First-principles data

1. gallium arsenide GaAs, interstitial carbon (C_i), M_tot = 2 μ_B at q = 0, M_tot = 1 μ_B at q = -1: HSE06 hybrid DFT (remark: the spin is unsure; such energies were too low in their lab check) vertical photoionization energy for electron emission from charge state -1 0.70 eV, vertical emission energy for radiative hole capture at charge state -1 0.65 eV
2. monoclinic ZrO2 in P21/c, monoclinic, palladium-on-zirconium substitution (Pd_Zr), M_tot = 0 μ_B at q = -2, M_tot = 1 μ_B at q = -3: HSE06 hybrid DFT (remark: such energies were too low in their lab check) vertical photoionization energy for electron emission from charge state -3 2.41 eV
3. indium gallium zinc oxide InGaZnO4 in P2/m, monoclinic, zinc-nitrogen pair (Zn_Ga–N_O), no cation disorder, O site with first shell of 2 Ga + 2 Zn at mean distance 2.03 Å, net spin moment 1 μB in charge state -1 and 0 μB in charge state -2: r2SCAN meta-GGA (remark: the pair isn't bound at some charges; such energies were too low in their lab check) vertical photoionization energy for electron emission from charge state -2 0.84 eV, vertical emission energy for radiative hole capture at charge state -2 0.95 eV
4. hexagonal La2O3, tin-on-lanthanum substitution (Sn_La), M_tot = 1 μ_B at q = -2, M_tot = 0 μ_B at q = -3: r2SCAN meta-GGA (remark: one charge is never the lowest (negative U); the same atoms are lower as another defect; such energies were too low in their lab check) vertical photoionization energy for electron emission from charge state -3 1.52 eV